DFT results

formula  symmetry  case  theory  remark  result
alpha-quartz GeO$_2$  P3$_1$21  hydrogen at an interstitial site, charge 0, spin 1/2, about C1 symmetry, nucleus: Ge with 4 O at 1.73 to 1.75 Å, 3.21 Å from the atom with the most spin  r2SCAN on HSE06 geometries  this charge is never the stable one  nuclear quadrupole coupling constant C$_Q$ of ⁷³Ge 12.9 MHz; net unpaired spin inside the atomic Voronoi polyhedron 0.018 electrons
alpha-Al$_2$O$_3$  R-3c  germanium–vacancy complex (Ge$_\text{Al}$–V$_\text{Al}$), charge 0, spin 1, about C1 symmetry, nucleus: Ge with 6 O at 1.84 to 1.95 Å, part of the defect, 3.81 Å from the atom with the most spin  HSE06  the ground state is unsure  nuclear quadrupole coupling constant C$_Q$ of ⁷³Ge -7.96 MHz; EFG asymmetry parameter η 0.56; net unpaired spin inside the atomic Voronoi polyhedron 0.000 electrons